{"formula": "amorphous SiO2 with 4.1 OH per nm²", "case": "etch step (*O)2SiF2 + HCl(g) → (*O)SiClF2 + *OH (HCl breaking the Si-O back bond), at a site where one Si atom starts bonded to F at 1.58, F at 1.58, O at 1.59, O at 1.61 Å, 1.45 nm² cell", "xc": "ωB97M-V//r²SCAN+rVV10 with a CCSD(T) cluster correction", "remark": "r2SCAN+rVV10 missed its lab check on barriers; one patch of a glass that a learned potential made; one site of one small amorphous model; the reference surface relaxed to a lower form; the surface is metastable, as it has a lower form", "E(TS) − E(adsorbed state) [eV]": 1.53, "transition state energy with respect to the separated reactants [eV]": 1.22, "barrier height for the reverse reaction [eV]": 0.88}
{"formula": "bare Ru(0001)", "case": "reaction benzotriazole → C6H4N3* + H* (by N-H scission), 1.01 nm² cell", "xc": "optB88-vdW//r²SCAN+rVV10", "remark": "r2SCAN+rVV10 missed its lab check on barriers", "surface reaction barrier starting from the adsorbed state [eV]": 0.75, "E_TS relative to the separated reactants [eV]": -1.71}
{"formula": "bare (111) face of copper", "case": "reaction CHO2* + H2 → HCOOH + H* at a full inhibitor layer of HCOOH (bound by HCOOH → CHO2* + ½ H2; 6.7 per nm²), slab cell with a surface area of 1.48 nm²", "xc": "RPBE//r²SCAN+rVV10", "remark": "r2SCAN+rVV10 missed its lab check on layers' densities and losses", "surface reaction barrier starting from the adsorbed state [eV]": 0.61, "E_TS relative to the separated reactants [eV]": 0.63, "ΔE_r for forming the adsorbed products from the non-interacting reactants [eV]": -0.58, "overall reaction energy, separated reactants to separated products [eV]": -0.54, "desorption energy of the gaseous by-product [eV]": 0.04}
{"formula": "Si0.5Ge0.5(100) (2×1) reconstruction with one Cl on each atom of the dimers", "case": "etch step Cl2(g) → 2 Cl (together on the site's own Si), with the surface's Ge-Si (the named bond) and Si-Cl parted (the first reaction of Cl2 near the Si-Ge back bond of (*Ge)(*Si)SiCl2; once the site has reacted with 1 Cl2), A = 1.22 nm² per surface cell", "xc": "HSE06-D3(BJ)//r²SCAN+rVV10 with a ωB97M-V cluster correction", "remark": "r2SCAN+rVV10 missed its lab check on barriers; a higher saddle may lie on the way; another bond may react more easily; includes the strain of a crowded layer; one random arrangement of the alloy", "E(TS) − E(adsorbed state) [eV]": 1.18, "transition state energy with respect to the separated reactants [eV]": 0.97, "barrier height for the reverse reaction [eV]": 3.30, "overall barrier (largest rise from any state to a later one) [eV]": 1.18}
{"formula": "bare (110) face of molybdenum", "case": "reaction PhSH → S* + C6H5* + H* (in which further bonds part too; PhSH = benzenethiol), slab cell with a surface area of 1.12 nm²", "xc": "rev-vdW-DF2//r²SCAN+rVV10", "remark": "r2SCAN+rVV10 missed its lab check on barriers", "surface reaction barrier starting from the adsorbed state [eV]": 0.44, "E_TS relative to the separated reactants [eV]": -3.00}
{"formula": "amorphous TiO2 with 4.1 OH per nm²", "case": "reaction O-H* + hexyne → O-(hexyne·H)* (hexyne = 3-hexyne), 1.46 nm² cell", "xc": "r²SCAN+rVV10", "remark": "this method missed its lab check on barriers; one patch of a glass that a learned potential made; the saddle may be that of another motion", "surface reaction barrier starting from the adsorbed state [eV]": 1.06, "E_TS relative to the separated reactants [eV]": 0.12}
{"formula": "a-HfO2 (6.7 OH/nm²)", "case": "reaction O-H* + Hf(OtBu)4 → O-Hf(OtBu)3* + tBuOH (Hf(OtBu)4 = tetrakis(tert-butoxo)hafnium) at a full inhibitor layer of aniline (bound by aniline + OH* → C6H6N* + H2O; 4.2 per nm²), slab cell with a surface area of 1.19 nm²", "xc": "HSE06-D3(BJ)//r²SCAN+rVV10", "remark": "not checked against measurements; a surface atom is drawn up, over an unknown barrier; an unconfirmed saddle; crowded by its periodic images; one patch of a glass that a learned potential made", "surface reaction barrier starting from the adsorbed state [eV]": 2.66}
{"formula": "H-precovered Al0.25Ga0.75N(0001), reaction site excepted", "case": "reaction NH2* + H* → NH3(g) (recombinative desorption) at two neighbouring top atoms (Ga-NH2 and Ga-H), 0.75 ML H coverage, 1.04 nm² surface cell", "xc": "ωB97M-V//r²SCAN+rVV10", "remark": "r2SCAN+rVV10 missed its lab check on barriers; one random arrangement of the alloy; the surface rearranged as it relaxed", "activation energy barrier (E_a) [eV]": 1.88, "backward barrier from the adsorbed products [eV]": 0.71, "energetic span δE, max(E_j − E_i) with state j after state i, desorption included [eV]": 3.15}
{"formula": "bare Co(0001)", "case": "reaction C6H17N2Si* + H2O → SiMe2(NMe2)2 + OH* at a full inhibitor layer of bis(dimethylamino)dimethylsilane (bound by SiMe2(NMe2)2 → SiC6H17N2* + ½ H2; 0.7 per nm²), 1.47 nm² cell", "xc": "optB88-vdW//r²SCAN+rVV10", "remark": "r2SCAN+rVV10 missed its lab check on layers' densities and losses", "surface reaction barrier starting from the adsorbed state [eV]": 1.03, "E_TS relative to the separated reactants [eV]": 0.61, "ΔE_r for forming the adsorbed products from the non-interacting reactants [eV]": -0.94, "overall reaction energy, separated reactants to separated products [eV]": 0.29, "desorption energy of the gaseous by-product [eV]": 1.23}
{"formula": "five-coordinate site of α-AlF3(01-12)", "case": "ligand transfer F* + SnCl4 → Cl* + SnFCl3, which hands Cl to a top Al atom (originally bonded to 5 F), A = 1.92 nm² per surface cell", "xc": "ωB97M-V//r²SCAN+rVV10", "remark": "r2SCAN+rVV10 missed its lab check on barriers; no saddle was found; the ligand ends on another atom", "E(TS) − E(adsorbed state) [eV]": 2.04}
{"formula": "β-Si3N4(0001) with 6.0 NH2 and 6.0 NH per nm²", "case": "reaction N-SiH2Cl* + H → N-SiHCl* + H2 (hydrogen abstraction by a radical; following N-H* + SiH2Cl2 → N-SiH2Cl* + HCl; the grafted Si is bonded to one NH of the surface), 1.50 nm² cell", "xc": "rev-vdW-DF2//r²SCAN+rVV10", "remark": "not checked against measurements", "barrier height referenced to the adsorbed state [eV]": 0.00, "E_TS relative to separated reactants [eV]": -0.11, "backward barrier from the adsorbed products [eV]": 0.72, "energetic span δE, max(E_j − E_i) with state j after state i, desorption included [eV]": 0.06}
{"formula": "Re(0001) with 1.0 F/nm² on the terrace", "case": "etch step *ReF5 + *F → ReF6(g) (the Re is an adatom, and takes F from the terrace), A = 1.05 nm² per surface cell", "xc": "r²SCAN+rVV10", "remark": "not checked against measurements; a higher saddle may lie on the way", "forward activation energy [eV]": 1.16, "backward barrier from the adsorbed product state [eV]": 0.05}
{"formula": "hydroxylated α-Al2O3(0001) with 15.3 bridging OH/nm²", "case": "reaction O-H* + TaCl5 → O-TaCl4* + HCl (first ligand exchange), lateral cell area of 1.37 nm²", "xc": "RPBE//r²SCAN+rVV10", "remark": "r2SCAN+rVV10 missed its lab check on barriers; a lower path may exist", "forward barrier from an intermediate state [eV]": 0.60, "E_TS relative to separated reactants [eV]": 0.45, "ΔE‡_rev (referenced to an intermediate) [eV]": 0.52, "energetic span δE, max(E_j − E_i) with state j after state i, desorption included [eV]": 0.60}
{"formula": "unpassivated MgO(100) surface", "case": "etch step CH3Cl(g) → CH3 (on 1 O) + Cl (on 1 Mg) (CH3Cl breaking its C-Cl bond), 1.41 nm² slab model", "xc": "rev-vdW-DF2//r²SCAN+rVV10", "remark": "not checked against measurements", "E_act (adsorbed reactants → TS) [eV]": 1.70, "TS energy relative to isolated reactants [eV]": 1.38, "backward barrier [eV]": 1.59, "overall energy barrier (largest rise from any state to a later one) [eV]": 1.70}
{"formula": "hydrogen-terminated Si(001)-2×1 surface with one phosphorus atom just beneath the reaction site", "case": "reaction GeH4(g) + H* → GeH3* + H2(g) (exchange with a surface group; the molecule's Ge atom gives one of its own H atoms to the leaving group, and takes the surface's) at a surface Si atom, lateral cell area of 2.36 nm²", "xc": "rev-vdW-DF2//r²SCAN+rVV10", "remark": "not checked against measurements; the saddle covers only part of the step", "barrier height referenced to the adsorbed state [eV]": 1.94, "E_TS relative to separated reactants [eV]": 1.74, "energetic span δE, max(E_j − E_i) with state j after state i, desorption included [eV]": 1.94}
{"formula": "Si(001)-(2×1):H surface, apart from the reacting sites", "case": "reaction Si2H6(g) → SiH3* + SiH3* (dissociative adsorption; SiH3 goes to the Si atom and SiH3 to the Sn atom) at the two atoms of one dimer (bare Si and bare Sn), lateral cell area of 2.36 nm²", "xc": "r²SCAN+rVV10", "remark": "this method missed its lab check on barriers; one fragment hasn't reached its own site", "barrier height referenced to the adsorbed state [eV]": 0.44, "E_TS relative to separated reactants [eV]": -0.10, "overall energy barrier (largest rise from any state to a later one) [eV]": 0.44}
{"formula": "H-covered Ge(001)-2×1, strained by +1.5% in its plane", "case": "reaction H* + H* → H2(g) (recombinative desorption) at neighbouring atoms of two dimers in one row (Ge-H and Ge-H), lateral cell area of 2.64 nm²", "xc": "HSE06-D3(BJ)//r²SCAN+rVV10", "remark": "r2SCAN+rVV10 missed its lab check on barriers", "activation energy barrier (E_a) [eV]": 1.76, "backward barrier from the adsorbed products [eV]": 0.15}
{"formula": "Si(100)-2×1:H, with a single H on every dimer atom", "case": "reaction HfCpCl3 → Hf(C5H5)Cl2* + Cl* (opening one of the surface's Si-Si bonds; HfCpCl3 = trichloro(cyclopentadienyl)hafnium), slab cell with a surface area of 1.18 nm²", "xc": "HSE06-D3(BJ)//r²SCAN+rVV10", "remark": "r2SCAN+rVV10 missed its lab check on barriers", "surface reaction barrier starting from the adsorbed state [eV]": 1.68, "E_TS relative to the separated reactants [eV]": 1.01}
{"formula": "Cu2O(100) with a bridging OH density of 5.6 nm⁻², as a model of the native oxide on Cu", "case": "reaction Ti(NMe2)4 → Ti(NMe2)3* + NMe2* (with further changes of bonds; Ti(NMe2)4 = tetrakis(dimethylamido)titanium), slab cell with a surface area of 1.43 nm²", "xc": "r²SCAN+rVV10", "remark": "this method missed its lab check on barriers", "surface reaction barrier starting from the adsorbed state [eV]": 0.58, "E_TS relative to the separated reactants [eV]": -0.58}
{"formula": "H-covered AlN(0001) surface with (2×2) periodicity and N adatoms", "case": "reaction NH2(g) + H* → NH3(g) (abstraction by a radical) at a surface N adatom, lateral cell area of 1.00 nm²", "xc": "r²SCAN+rVV10", "remark": "this method missed its lab check on barriers; no saddle was found; the barrier may be largely the molecule's release from another site; the surface has already gained unpaired spins", "barrier height referenced to the adsorbed state [eV]": 2.27}
{"formula": "TiN (100), bare", "case": "reaction Ru(EtCp)(dmpd) → Ru(EtCp)* + dmpd* (Ru(EtCp)(dmpd) = (2,4-dimethylpentadienyl)(ethylcyclopentadienyl)ruthenium) at a full inhibitor layer of acetylacetone (enol) (bound by Hacac → C5H7O2* + ½ H2; 3.4 per nm²), less one molecule per cell,, slab cell with a surface area of 1.78 nm²", "xc": "rev-vdW-DF2//r²SCAN+rVV10", "remark": "not checked against measurements; from a constrained structure, not a true saddle; its electronic state is in doubt", "surface reaction barrier starting from the adsorbed state [eV]": 5.38}
{"formula": "(001)-(2×1) surface of Si0.75Ge0.25, hydrogen-terminated away from the reaction site", "case": "reaction Si2H6(g) → SiH3* + SiH3* (dissociative adsorption) at the two atoms of one dimer (bare Si and bare Si), lateral cell area of 2.41 nm²", "xc": "rev-vdW-DF2//r²SCAN+rVV10", "remark": "r2SCAN+rVV10 missed its lab check on barriers; one random arrangement of the alloy", "barrier height referenced to the adsorbed state [eV]": 0.39, "E_TS relative to separated reactants [eV]": -0.02, "reverse activation barrier E_a(rev) [eV]": 2.46, "overall energy barrier (largest rise from any state to a later one) [eV]": 0.39}
{"formula": "hydrogen-terminated Si(001)-2×1 surface with one carbon atom just beneath the reaction site", "case": "reaction Si2H6(g) + H* → SiH3* + SiH4(g) (exchange with a surface group; the molecule's Si atom gives one of its own H atoms to the leaving group, and takes the surface's) at a surface Si atom, lateral cell area of 2.36 nm²", "xc": "HSE06-D3(BJ)//r²SCAN+rVV10", "remark": "not checked against measurements", "barrier height referenced to the adsorbed state [eV]": 1.92, "E_TS relative to separated reactants [eV]": 1.44, "backward barrier from the adsorbed products [eV]": 1.93, "energetic span δE, max(E_j − E_i) with state j after state i, desorption included [eV]": 1.92}
{"formula": "Pd(111) at zero adsorbate coverage", "case": "etch step CF4(g) → CF3 (on 1 Pd) + F (on 3 Pd) (CF4 breaking its C-F bond), A = 1.05 nm² per surface cell", "xc": "rev-vdW-DF2//r²SCAN+rVV10", "remark": "not checked against measurements; its electronic state is in doubt", "E(TS) − E(adsorbed state) [eV]": 2.29, "transition state energy with respect to the separated reactants [eV]": 2.15, "barrier height for the reverse reaction [eV]": 1.79, "overall barrier (largest rise from any state to a later one) [eV]": 2.29}
{"formula": "bare Ir(111)", "case": "reaction Ru(tmm)(CO)3 → C7H5O3Ru* + H* (by C-H scission; Ru(tmm)(CO)3 = tricarbonyl(trimethylenemethane)ruthenium), 1.02 nm² cell", "xc": "rev-vdW-DF2//r²SCAN+rVV10", "remark": "r2SCAN+rVV10 missed its lab check on barriers; the adsorbed molecule has a nearly broken bond", "surface reaction barrier starting from the adsorbed state [eV]": 0.70}
{"formula": "vitreous ZrSiO4", "case": "reaction Si-O + H2O → Si-OH + H-O of one molecule with one Si-O bond, one site selected for a low-lying product, d(Si–O) = 1.62 Å, attacked Si with 4 O neighbors, leaving O with 1 Si and 2 Zr, ∠ at O = 90° and 171° from this bond", "xc": "rev-vdW-DF2 on r²SCAN+rVV10 geometries", "remark": "barely checked against measurements; a learned potential made the glass; other bonds change too; probably about 0.2 eV too low, to judge by coupled cluster on molecules; the search is unsure in glasses with a metal; includes the molecule's move from another atom, where it may react more easily; the attacked bond doesn't fully break; a higher saddle may lie on the way", "ΔE‡ relative to the molecule's lowest minimum beside the bond [eV]": 0.89}